Task: estimate the r2SCAN+rVV10 shifted to the HSE06 gap result for rhombohedral Cs2Rb2HgSb2 (space group R-3m, No. 166).
Answer: index of refraction at 589 nm for light polarized perpendicular to the c-axis 2.56 and refractive index along the c axis at 589 nm 4.36

Q: What does r2SCAN+rVV10 shifted to the HSE06 gap give for monoclinic ZrTe5 (space group Cm, No. 8)?
A: The real part of the refractive index for E ∥ a at 589 nm is 3.94, the real part of the refractive index for E ∥ b at 589 nm is 3.83 and the index of refraction at 589 nm for light polarized perpendicular to the ab-plane is 3.81.

Task: estimate the r2SCAN+rVV10 shifted to the HSE06 gap result for orthorhombic Na2GeAs2 (space group Ibam, No. 72).
Answer: real part of the refractive index for E ∥ a at 589 nm 3.14, real part of the refractive index for E ∥ b at 589 nm 3.61 and refractive index along the c axis at 589 nm 3.66

Task: estimate the r2SCAN shifted to the HSE06 gap result for triclinic Rb2B4O7 (space group P-1, No. 2).
Answer: refractive index at 589 nm nearly normal to the ac plane 1.56, principal refractive index at 589 nm (13° from a) 1.57 and principal index of refraction at λ = 589 nm with vibration direction 23° from c 1.58

Task: estimate the r2SCAN+U shifted to the HSE06 gap result for monoclinic Sr8Fe2Ru2O13 (space group C2/m, No. 12).
Answer: real part of the refractive index for E ∥ b at 589 nm 2.20, principal refractive index at 589 nm (5° from a) 2.55 and principal refractive index at 589 nm (axis nearly normal to the ab plane) 2.59

Task: estimate the r2SCAN shifted to the HSE06 gap+SOC result for triclinic YBi15Ti12O48 (space group P1, No. 1).
Answer: principal refractive index at 589 nm (14° from a) 2.47, principal index of refraction at λ = 589 nm with vibration direction 23° from c 2.48 and real part of the refractive index for E ∥ b at 589 nm 2.53

Task: estimate the r2SCAN shifted to the HSE06 gap result for Ag5(AsO4)Se (space group P4/nmm).
Answer: index of refraction at 589 nm for light polarized perpendicular to the c-axis 2.62 and refractive index along the c axis at 589 nm 2.75

Task: estimate the r2SCAN shifted to the HSE06 gap result for monoclinic Cu(HSeO3)2 (space group P21/c, No. 14).
Answer: refractive index along the c axis at 589 nm 1.72, real part of the refractive index for E ∥ b at 589 nm 1.81 and index of refraction for 589 nm light polarized perpendicular to the bc-plane 1.87

Q: What does r2SCAN+rVV10 shifted to the HSE06 gap give for monoclinic C27H18Br2 (space group C2, No. 5)?
A: The refractive index at 589 nm nearly normal to the bc plane is 1.76, the real part of the refractive index for E ∥ b at 589 nm is 1.94 and the principal index of refraction at λ = 589 nm with vibration direction 6° from c is 1.95.

Q: What does r2SCAN+U+rVV10 shifted to the HSE06 gap give for KBiCrCl6 (space group C2/c)?
A: The principal index of refraction at λ = 589 nm with vibration direction 12° from c is 1.79, the refractive index at 589 nm nearly normal to the ac plane is 1.85 and the principal refractive index at 589 nm (16° from a) is 1.85.

Task: estimate the r2SCAN shifted to the HSE06 gap result for Rb2Ti4H3F21 (space group P-1).
Answer: principal index of refraction at λ = 589 nm with vibration direction 46° from c 1.49, principal refractive index at 589 nm (20° from a) 1.49 and n(589 nm) at 20° from the b axis 1.50

Task: estimate the r2SCAN+rVV10 shifted to the HSE06 gap result for monoclinic Tl3PmSe3 (space group P21/m, No. 11).
Answer: principal refractive index at 589 nm (31° from a) 3.30, real part of the refractive index for E ∥ b at 589 nm 3.33 and principal index of refraction at λ = 589 nm with vibration direction 40° from c 3.46

Task: estimate the r2SCAN shifted to the HSE06 gap result for monoclinic SrCa3Hf4O12 (space group Pm, No. 6).
Answer: real part of the refractive index for E ∥ b at 589 nm 1.98, principal index of refraction at λ = 589 nm with vibration direction 29° from c 1.99 and principal refractive index at 589 nm (29° from a) 1.99

Q: What does r2SCAN+rVV10 shifted to the HSE06 gap give for monoclinic C17H17NO2S (space group P21, No. 4)?
A: The principal refractive index at 589 nm (19° from a) is 1.81, the real part of the refractive index for E ∥ b at 589 nm is 1.88 and the principal index of refraction at λ = 589 nm with vibration direction 24° from c is 1.91.

Q: What does r2SCAN+U shifted to the HSE06 gap give for tetragonal LaMoO4 (space group I41/a, No. 88)?
A: The index of refraction at 589 nm for light polarized perpendicular to the c-axis is 2.28 and the refractive index along the c axis at 589 nm is 2.14.

Task: estimate the r2SCAN shifted to the HSE06 gap result for K4PtO4 (space group C2/m).
Answer: principal refractive index at 589 nm (35° from a) 1.49, principal index of refraction at λ = 589 nm with vibration direction 51° from c 2.12 and n(589 nm) at 12° from the b axis 2.32